{"formula": "clean AlN(10-10) surface", "case": "ordered monolayer of the carboxylic acid C7H6O2 (R-COOH → RCOO* + H*, R = phenyl, H* on a surface anion), Γ = 2.59 molecules nm⁻², 2/cell", "xc": "rev-vdW-DF2", "remark": "not checked against measurements", "reaction energy per molecule relative to the uncoated surface and gas-phase molecules (negative = favorable) [eV]": -4.79, "SAM formation energy per area vs the unfunctionalized surface and gas-phase precursor (favorable when negative) [eV/nm²]": -12.4}
{"formula": "pristine (110) surface of rutile TiO2", "case": "ordered monolayer of the thiol C11H24OS (R-SH → RS* + H*, R = 11-hydroxyundecyl, H* on a surface anion), Γ = 5.23 molecules nm⁻², 2/cell", "xc": "BEEF-vdW on rev-vdW-DF2 geometries", "remark": "not checked against measurements; sensitive to the slab's thickness; not every molecule is bonded to the surface; protons moved, so the layer isn't quite the equation's product", "reaction energy per molecule relative to the uncoated surface and gas-phase molecules (negative = favorable) [eV]": -1.02}
{"formula": "clean RuAl(110) surface", "case": "ordered monolayer of the thiol C11H25NS (R-SH → RS* + ½ H2, R = 11-aminoundecyl), Γ = 3.19 molecules nm⁻², 2/cell", "xc": "optB88-vdW on rev-vdW-DF2 geometries", "remark": "not checked against measurements; r2SCAN+rVV10's magnetism here may be an artefact", "reaction energy per molecule relative to the uncoated surface and gas-phase molecules (negative = favorable) [eV]": -3.35}
{"formula": "clean Pd(111)", "case": "ordered monolayer of the phosphonic acid C6H7O3P (R-PO(OH)2 → RPO3H* + ½ H2, R = phenyl), Γ = 5.09 molecules nm⁻², 2/cell", "xc": "rev-vdW-DF2", "remark": "not checked against measurements; r2SCAN+rVV10's magnetism here may be an artefact; without spin, though the layer may be magnetic", "reaction energy per molecule relative to the uncoated surface and gas-phase molecules (negative = favorable) [eV]": -1.21, "SAM formation energy per area vs the unfunctionalized surface and gas-phase precursor (favorable when negative) [eV/nm²]": -6.1}
{"formula": "clean Re(0001)", "case": "ordered monolayer of the carboxylic acid C5H10O2 (R-COOH → RCOO* + ½ H2, R = butyl), Γ = 3.81 molecules nm⁻², 1/cell", "xc": "rev-vdW-DF2", "remark": "not checked against measurements", "reaction energy per molecule relative to the uncoated surface and gas-phase molecules (negative = favorable) [eV]": -1.73, "SAM formation energy per area vs the unfunctionalized surface and gas-phase precursor (favorable when negative) [eV/nm²]": -6.6, "work function of the surface without the monolayer [eV]": 5.29}
{"formula": "clean NiAl(110) surface", "case": "ordered monolayer of the thiol C6HF5S (R-SH → RS* + ½ H2, R = pentafluorophenyl), Γ = 3.46 molecules nm⁻², 2/cell", "xc": "rev-vdW-DF2", "remark": "not checked against measurements", "reaction energy per molecule relative to the uncoated surface and gas-phase molecules (negative = favorable) [eV]": -1.36, "SAM formation energy per area vs the unfunctionalized surface and gas-phase precursor (favorable when negative) [eV/nm²]": -4.7, "work function of the surface without the monolayer [eV]": 4.91}
{"formula": "clean Nb(110)", "case": "ordered monolayer of the thiol C8H18S (R-SH → RS* + ½ H2, R = octyl), Γ = 5.21 molecules nm⁻², 2/cell", "xc": "r2SCAN+rVV10 on rev-vdW-DF2 geometries", "remark": "not checked against measurements", "reaction energy per molecule relative to the uncoated surface and gas-phase molecules (negative = favorable) [eV]": -3.38, "work function of the surface without the monolayer [eV]": 4.68}
{"formula": "clean Ag(111)", "case": "ordered monolayer of the sulfonic acid C4H10O3S (R-SO3H → RSO3* + ½ H2, R = butyl), Γ = 4.63 molecules nm⁻², 1/cell", "xc": "r2SCAN+rVV10 on rev-vdW-DF2 geometries", "remark": "not checked against measurements", "reaction energy per molecule relative to the uncoated surface and gas-phase molecules (negative = favorable) [eV]": -1.39, "work function of the surface without the monolayer [eV]": 4.53}
{"formula": "pristine (110) surface of rutile GeO2", "case": "ordered monolayer of the amine C10H6F17N (R-NH2 → RNH2*, R = 1H,1H,2H,2H-perfluorodecyl), Γ = 2.24 molecules nm⁻², 2/cell", "xc": "optB88-vdW on rev-vdW-DF2 geometries", "remark": "not checked against measurements; sensitive to the slab's thickness", "reaction energy per molecule relative to the uncoated surface and gas-phase molecules (negative = favorable) [eV]": -3.01}
{"formula": "clean Co(0001)", "case": "ordered monolayer of the sulfonic acid C6H6O3S (R-SO3H → RSO3* + ½ H2, R = phenyl), Γ = 3.81 molecules nm⁻², 2/cell", "xc": "BEEF-vdW on rev-vdW-DF2 geometries", "remark": "not checked against measurements", "reaction energy per molecule relative to the uncoated surface and gas-phase molecules (negative = favorable) [eV]": -1.18, "work function of the surface without the monolayer [eV]": 5.14}
{"formula": "uncoated wurtzite-phase ZnO (10-10)", "case": "ordered monolayer of the alcohol C18H38O (R-OH → RO* + H*, R = octadecyl, H* on a surface anion), Γ = 2.98 molecules nm⁻², 1/cell", "xc": "optB88-vdW on rev-vdW-DF2 geometries", "remark": "not checked against measurements", "reaction energy per molecule relative to the uncoated surface and gas-phase molecules (negative = favorable) [eV]": -3.46}
{"formula": "uncovered (0001) surface of the hexagonal phase of La2O3", "case": "ordered monolayer of the alcohol C10H5F17O (R-OH → RO* + H*, R = 1H,1H,2H,2H-perfluorodecyl, H* on a surface anion), Γ = 3.74 molecules nm⁻², 2/cell", "xc": "rev-vdW-DF2", "remark": "not checked against measurements; includes a rearrangement of the surface", "reaction energy per molecule relative to the uncoated surface and gas-phase molecules (negative = favorable) [eV]": -1.81, "SAM formation energy per area vs the unfunctionalized surface and gas-phase precursor (favorable when negative) [eV/nm²]": -6.8}
{"formula": "clean Ir(111)", "case": "ordered monolayer of the carboxylic acid C12H24O2 (R-COOH → RCOO* + ½ H2, R = undecyl), Γ = 3.93 molecules nm⁻², 1/cell", "xc": "BEEF-vdW on rev-vdW-DF2 geometries", "remark": "not checked against measurements; a thicker slab probably binds a little more strongly", "reaction energy per molecule relative to the uncoated surface and gas-phase molecules (negative = favorable) [eV]": -1.08}
{"formula": "bare Rh(111)", "case": "ordered monolayer of the amine C10H6F17N (R-NH2 → RNH2*, R = 1H,1H,2H,2H-perfluorodecyl), 3.22 molecules per nm², 2 per cell", "xc": "optB88-vdW on rev-vdW-DF2 geometries", "remark": "not checked against measurements", "reaction energy per molecule relative to the uncoated surface and gas-phase molecules (negative = favorable) [eV]": -2.31}
{"formula": "clean Pt(111)", "case": "ordered monolayer of the carboxylic acid C12H25NO2 (R-COOH → RCOO* + ½ H2, R = 11-aminoundecyl), Γ = 5 molecules nm⁻², 1/cell", "xc": "rev-vdW-DF2", "remark": "not checked against measurements", "reaction energy per molecule relative to the uncoated surface and gas-phase molecules (negative = favorable) [eV]": -1.18, "SAM formation energy per area vs the unfunctionalized surface and gas-phase precursor (favorable when negative) [eV/nm²]": -5.9, "work function of the surface without the monolayer [eV]": 5.98}
{"formula": "unmodified WO3(001) in the monoclinic phase", "case": "ordered monolayer of the carboxylic acid C12H22O2 (R-COOH → RCOO* + H*, R = undec-10-enyl, H* on a surface anion), Γ = 3.69 molecules nm⁻², 2/cell", "xc": "rev-vdW-DF2", "remark": "not checked against measurements; protons moved, so the layer isn't quite the equation's product", "reaction energy per molecule relative to the uncoated surface and gas-phase molecules (negative = favorable) [eV]": -2.05, "SAM formation energy per area vs the unfunctionalized surface and gas-phase precursor (favorable when negative) [eV/nm²]": -7.6}
{"formula": "clean Ni(111)", "case": "ordered monolayer of the phosphonic acid C11H26NO3P (R-PO(OH)2 → RPO3H* + ½ H2, R = 11-aminoundecyl), Γ = 3.85 molecules nm⁻², 1/cell", "xc": "rev-vdW-DF2", "remark": "not checked against measurements", "reaction energy per molecule relative to the uncoated surface and gas-phase molecules (negative = favorable) [eV]": -2.33, "SAM formation energy per area vs the unfunctionalized surface and gas-phase precursor (favorable when negative) [eV/nm²]": -9.0, "work function of the surface without the monolayer [eV]": 5.37}
{"formula": "clean Au(111)", "case": "ordered monolayer of the amine C8H19N (R-NH2 → RNH2*, R = octyl), Γ = 3.92 molecules nm⁻², 2/cell", "xc": "r2SCAN+rVV10 on rev-vdW-DF2 geometries", "remark": "not checked against measurements; without the herringbone reconstruction; not every molecule is bonded to the surface", "reaction energy per molecule relative to the uncoated surface and gas-phase molecules (negative = favorable) [eV]": -1.29}